Calculated properties

According to r2SCAN meta-GGA, tetragonal CaNiGeH [P4/nmm] has a magnitude of the volume expansion relative to the H-free host of 7.1 %.
According to r²SCAN+rVV10, rhombohedral Rb2Ba2V3F12 [R-3] has an average volume per atom of 15.2 Å3/atom.
According to r2SCAN meta-GGA, cubic FrBiF6 [Fm-3m] has a net magnetization of 0.00 μ_B/atom.
At the r²SCAN+rVV10 level, KAgSe [P-6m2] shows a theoretical energy gap of 0.37 eV.
At the HSE06 hybrid DFT level, Na3HfF7 [Cm] shows a theoretical energy gap of 8.42 eV.
At the DFT (PBE) level, cubic Mg3NF3 [Pm-3m] shows a shear modulus of 80 GPa and a Young's modulus of 192 GPa.
According to PBEsol+DMFT at 600 K, paramagnetic, Rb2CrO3 [C2/c] (double counting: following, kelvin: 600) has an E_g (DMFT, paramagnetic) of 1.2 eV, a maximum persistent local magnetic moment along one axis in the paramagnetic state (DMFT) of 2.0 Bohr magnetons and a largest equal-time local moment ⟨m_z²⟩^(1/2) from dynamical mean-field theory (DMFT) of 2.32 Bohr magnetons.
According to r²SCAN+rVV10, cubic N4Te3 [Fm-3m] has a net magnetization of 0.00 μ_B/atom.
At the r2SCAN meta-GGA level, hexagonal FeCN2 [P6_3/mmc] shows a ρ of 3.90 g/cm3 and an energy of cohesion of 5.42 eV atom⁻¹.
At the r2SCAN meta-GGA level, tetragonal BaMgMnBi2 [I-4m2] shows a net magnetization of 0.00 μ_B/atom.
At the DFT (PBE) level, tetragonal Al(OH)F2 [I4_1/amd] shows a heat of formation of -2.69 eV atom⁻¹.
As measured, CrN (γ, Fm-3m) has a formation enthalpy of -29 kcal/mol. At the DFT (PBE) level, rhombohedral CrN [R-3m] shows a heat of formation of -0.46 eV atom⁻¹.
According to r2SCAN meta-GGA, CrVO4-type TiSiO4 has a net magnetization of 0.00 μ_B/atom.
According to r2SCAN meta-GGA, Sr2CaSnSe4 [P4/mmm] has an average volume per atom of 28.9 Å3/atom.
At the DFT (PBEsol) level, Cd(OH)Cl·4H2O [P1] (compare: mixture) shows a GGA-PBEsol atomic volume of 9.72 Å3/atom and an E_form at the PBEsol level of -1.094 eV atom⁻¹.
According to G0W0@HSE06, rhombohedral K2Sr2NF3 [R-3m] (start: HSE06) has a min. E_g^dir (G0W0, HSE06 start) of 3.55 eV and a minimum direct gap minus fundamental gap (G0W0 on HSE06) of 0.11 eV.
At the r²SCAN+U level, Ba6Cr5Ge5O24 [I41/a] shows a theoretical direct band gap of 1.83 eV.
According to r2SCAN meta-GGA, orthorhombic Y6Co2In [Immm] has a maximum magnetic moment on an individual atom of 1.23 Bohr magnetons, a volume magnetization μ_0M of 0.02 T, a magnitude of the spin polarization at the Fermi level of 0.0 % and an energy change from FM to the most stable non-FM ordering of 5 meV per magnetic atom.
According to r2SCAN meta-GGA, orthorhombic Eu2NiRh [Amm2] has a maximum magnetic moment on an individual atom of 6.78 Bohr magnetons, a volume magnetization μ_0M of 1.70 T and a magnitude of the spin polarization at the Fermi level of 67 %.
According to r2SCAN meta-GGA, KIO3 [R3] has an electronic contribution to the dielectric constant from r2SCAN of 3.27.
According to r²SCAN+U, AlCrO3 [R32] has a ρ of 4.63 g/cm3 and an energy relative to competing phases of 18 meV atom⁻¹.
When LiBF4 (orthorhombic) is measured, the density is 1.967 g/cm³. At the r2SCAN meta-GGA level, tetragonal LiBF4 [I4_1/amd] shows a ρ of 2.73 g/cm3.
At the PBE0 level, orthorhombic LiFeF4 [Cmmm] shows a theoretical direct band gap of 5.60 eV and a ρ of 3.47 g/cm3.
According to HSE06 hybrid DFT, RbLa3O4F2 [P-3m1] has a theoretical energy gap of 4.79 eV.
According to r²SCAN+U, rhombohedral Tl2MnVCl6 [R-3] has a ρ of 4.83 g/cm3 and an energy relative to competing phases of 21 meV atom⁻¹.
At the derived from diffusion Monte Carlo on cohesion (with LDA's fixed nodes, against r²SCAN+rVV10) level, triclinic BrF2 [P1] shows a cohesive-energy reduction from diffusion quantum Monte Carlo of 0.29 eV atom⁻¹.
According to r2SCAN meta-GGA, rhombohedral VCrH2 [R-3m] (no spin) has a shear modulus of 40 GPa and a Young's modulus of 114 GPa.
At the r2SCAN meta-GGA level, tetragonal HgAl2(PO4)2 [I-42m] shows an average volume per atom of 19.1 Å3/atom.
At the r2SCAN meta-GGA level, cubic Tm8Rh3Ir5 [Pm-3m] shows a heat of formation of -1.04 eV atom⁻¹.
According to HSE06 hybrid DFT, Tl3NbO4 [Imm2] has an average volume per atom of 22.6 Å3/atom.
At the r²SCAN+D4 level, tetragonal Ge4SbTe5 [I4/m] shows a ρ of 6.45 g/cm3, an energy relative to competing phases of 89 meV atom⁻¹ and a D(E_F) of 0.43 per eV per atom.
According to DFT (PBE), orthorhombic AuGaBi [Cmce] has a net magnetization of 0.00 μ_B/atom.